Calculated properties

Formula	Space group	Case	Functional	Remark	Result
beta-Ga2O3	C2/m	Re on Ga's site, on the Ga site with 6 O neighbours at a mean 2.00 Å, net spin 2 μB at charge +2 and 3 μB at charge +1	DD-r2SCAN	such values missed their lab check	PL band width W(0 K) for electron capture by the +2 state 0.59 eV
4H-SiC	P63mc	La on C's site, 4H polytype, hexagonal (h) C site, charge +2, 1 unpaired electron, La relaxed off the site	PBEsol	from a small supercell, whose images affect the defect strongly	La–Si distance (4th nearest Si among the neighbors of La and of its original site) 2.72 Å; La–C distance (4th nearest C among the neighbors of La and of its original site) 2.73 Å
(0001) surface of α-quartz SiO2 at 9.7 F nm⁻², after substitution of 4.2 O nm⁻² by 2 F apiece	-	reaction O(surface) + F2(g) → 2 F(surface) + 1/2 O2(g), 1.44 nm² surface cell	HSE06//r2SCAN+rVV10	not checked against measurements	avg. reaction energy, zero to current coverage -3.91 eV
silicon	-	nearest-neighbor Fe_i–Al_Si pair, M_tot = 4 μ_B at q = +1, M_tot = 3 μ_B at q = 0	HISS	such barriers missed their lab check, and real ones can be far lower	Marcus activation energy for hole capture by the defect in charge state 0 0.07 eV
reaction Ni(iPr-amd)2(g) + 2 SiH3CH3(g) → NiSi2(s) + 7 C2H2(g) + 4 HCN(g) + 14 H2(g)	-	iPr-amd: N,N'-diisopropylacetamidinate	ωB97M(2) with measured sublimation enthalpies and rev-vdW-DF2's formation energy of the solid	the same calculation in ωB97M-V missed its lab check	reaction enthalpy ΔH at T = 298 K 23.79 eV
adsorbate-free monoclinic WO3(001)	-	reaction InMe3 → InMe2* + Me* (dissociative adsorption), 1.08 nm² surface cell	r2SCAN+rVV10	-	new In-O bond length in the product 2.44 Å; new C-W bond length in the product 2.21 Å
Cu substituting for Si at the Σ3 (112)[1-10] symmetric tilt grain boundary of fluorite CoSi2	-	solute coverage 0.96 atoms/nm²	r²SCAN	not checked against measurements	E_seg at the most stable site vs. the same site type in bulk CoSi2 (negative if bound) -1.20 eV
reaction of H3O⁺(aq) with the SiO2 model cluster SiF3-OSiH3 that hydrolyzes the Si–O bond	-	no additional explicit waters, 1 M etchant, associative pathway	ωB97M-V/SMD//B3LYP-D4	this method missed its lab check; with so few waters the barrier may be far off	Δ‡G at 25 °C (greatest increase from the reactants or any preceding local minimum) 109.9 kJ mol⁻¹; log₁₀(k_TST/s⁻¹) per bond (25 °C, [etchant] = 1 M) -6.5; decimal logarithm of the second-order Eyring rate coefficient per bond in dm³ mol⁻¹ s⁻¹ at 25 °C and infinite dilution -6.5